First-principles data

Crystal & Space group & Case & Theory & Remark & Isotropic ²⁹Si hyperfine coupling a [MHz] & Axial ²⁹Si hyperfine coupling b (A∥ = a + 2b) [MHz] \\
\hline
diamond cubic Si & Fd-3m & Au on Si's site next to N on Si's site, charge +1, spin 1/2, about C1 symmetry, nucleus: Si with 3 Si at 2.33 to 2.36 Å and 1 Au at 2.42 Å, with the most spin & HSE06 hybrid DFT & the isotropic part lacks core polarization & -63.8 & -26.4 \\
4H-SiC & P63mc & interstitial N next to interstitial N, 4H polytype, charge +1, spin 1/2, about C1 symmetry, nucleus: Si with 4 C at 1.85 to 1.90 Å, 2.78 Å from the atom with the most spin & PBEsol on HSE06 geometries & this charge is never the stable one; the isotropic part lacks core polarization & -106 & -12.9 \\